ThSi2-type YSi2 (I41/amd) by r2SCAN meta-GGA -> crystallographic density Dx 4.19 g/cc, energy above the lowest-energy combination of other phases 80 meV/atom, cohesive energy per atom 5.05 eV/atom, electronic DOS g(EF) 0.41 per eV per atom; vs measured: density = 4.39 g/cm³ (tetragonal, theoretical density)
YCu2P2 (P-3m1) by r2SCAN meta-GGA -> crystallographic density Dx 5.49 g/cc, energy above the lowest-energy combination of other phases -7 meV/atom, cohesive energy per atom 4.57 eV/atom, electronic DOS g(EF) 0.46 per eV per atom
MgBeS2 (I-42d) by r2SCAN meta-GGA -> crystallographic density Dx 2.23 g/cc, energy above the lowest-energy combination of other phases 63 meV/atom, cohesive energy per atom 4.24 eV/atom
Zn3(BO3)2 (C2/c) by r2SCAN meta-GGA -> crystallographic density Dx 4.25 g/cc, energy above the lowest-energy combination of other phases 28 meV/atom, cohesive energy per atom 5.15 eV/atom
Hf6Rh7Al16 (Fm-3m) by r2SCAN meta-GGA -> crystallographic density Dx 8.10 g/cc, energy above the lowest-energy combination of other phases -30 meV/atom, cohesive energy per atom 5.47 eV/atom, electronic DOS g(EF) 0.55 per eV per atom
InMo3Te3 (P63/m) by r²SCAN+rVV10 -> crystallographic density Dx 7.35 g/cc, energy above the lowest-energy combination of other phases -9 meV/atom, cohesive energy per atom 4.30 eV/atom
Fe2Co (I4/mmm) by r2SCAN meta-GGA -> crystallographic density Dx 8.20 g/cc, energy above the lowest-energy combination of other phases -1 meV/atom, cohesive energy per atom 4.85 eV/atom, electronic DOS g(EF) 0.31 per eV per atom
Cu3SiO4 (I-42m) by r2SCAN meta-GGA -> crystallographic density Dx 5.34 g/cc, energy above the lowest-energy combination of other phases 144 meV/atom, cohesive energy per atom 4.84 eV/atom
Sc5Se2 (C2/c) by r2SCAN meta-GGA -> crystallographic density Dx 4.12 g/cc, energy above the lowest-energy combination of other phases 78 meV/atom, cohesive energy per atom 4.57 eV/atom, electronic DOS g(EF) 0.94 per eV per atom
LiAuSe2 (C2/m) by r²SCAN+rVV10 -> crystallographic density Dx 6.93 g/cc, energy above the lowest-energy combination of other phases 28 meV/atom, cohesive energy per atom 3.26 eV/atom, electronic DOS g(EF) 0.10 per eV per atom
Sr3Ni3Ga4 (R3m) by r2SCAN meta-GGA -> crystallographic density Dx 5.60 g/cc, energy above the lowest-energy combination of other phases -23 meV/atom, cohesive energy per atom 3.54 eV/atom, electronic DOS g(EF) 0.25 per eV per atom
Ba2O(SeO4) (C2/m) by r2SCAN meta-GGA -> crystallographic density Dx 4.82 g/cc, energy above the lowest-energy combination of other phases 6 meV/atom, cohesive energy per atom 4.69 eV/atom
Tb4AlTe3 (P2/c) by r²SCAN+rVV10 -> crystallographic density Dx 7.48 g/cc, energy above the lowest-energy combination of other phases 28 meV/atom, electronic DOS g(EF) 0.31 per eV per atom
Mg2CdTe3 (Cc) by r²SCAN+rVV10 -> crystallographic density Dx 4.46 g/cc, energy above the lowest-energy combination of other phases 2 meV/atom, cohesive energy per atom 2.94 eV/atom
HfTiNi2H6 (Amm2) by r2SCAN meta-GGA -> crystallographic density Dx 8.04 g/cc, energy above the lowest-energy combination of other phases 0 meV/atom, cohesive energy per atom 3.83 eV/atom, electronic DOS g(EF) 0.25 per eV per atom
V5Ge3B (P63/mcm), nonmagnetic calculation by r2SCAN meta-GGA -> crystallographic density Dx 7.09 g/cc, cohesive energy per atom 5.08 eV/atom, electronic DOS g(EF) 0.631 per eV per atom
zinc-blende CdTe by r²SCAN+rVV10 -> crystallographic density Dx 5.75 g/cc, cohesive energy per atom 2.43 eV/atom; vs measured: density = 5.85 g/cm³ (cubic), cohesive energy = 99 kcal/mol (ZnS type, atomization enthalpy at 298 K, thermochemical cycle)
B2 CoGa (Pm-3m) by r2SCAN meta-GGA -> crystallographic density Dx 9.17 g/cc, energy above the lowest-energy combination of other phases -14 meV/atom, cohesive energy per atom 3.95 eV/atom, electronic DOS g(EF) 0.31 per eV per atom
Sr2Bi2Te5 (P-3m1) by r²SCAN+rVV10 -> crystallographic density Dx 6.32 g/cc, energy above the lowest-energy combination of other phases 36 meV/atom, cohesive energy per atom 3.41 eV/atom
Ca2OI2 (Ibam) by r²SCAN+rVV10 -> crystallographic density Dx 4.01 g/cc, energy above the lowest-energy combination of other phases 52 meV/atom, cohesive energy per atom 4.41 eV/atom
MgGa2SnN4 (I-42m) by r2SCAN meta-GGA -> crystallographic density Dx 5.59 g/cc, energy above the lowest-energy combination of other phases 44 meV/atom, cohesive energy per atom 4.26 eV/atom
VNiGa (P63/mmc) by GGA-PBEsol -> crystallographic density Dx 8.03 g/cc, energy above the lowest-energy combination of other phases 28 meV/atom, electronic DOS g(EF) 0.79 per eV per atom
Ba2ZnN2 (I4/mmm) by r2SCAN meta-GGA -> crystallographic density Dx 5.43 g/cc, energy above the lowest-energy combination of other phases -51 meV/atom, cohesive energy per atom 3.63 eV/atom
Cu2CdGeTeS3 (Cm) by r2SCAN meta-GGA -> crystallographic density Dx 5.11 g/cc, energy above the lowest-energy combination of other phases 41 meV/atom, cohesive energy per atom 3.40 eV/atom